Within rev-vdW-DF2, adsorbed NH2 on Mo(321) with preadsorbed Cl at 7.2 atoms/nm² (slab area 1.11 × 10⁻¹⁴ cm² per cell) is found to have a nearest surface Mo distance from adsorbate N of 2.12 Å and a d_N–H of the adsorbed species of 1.03 Å.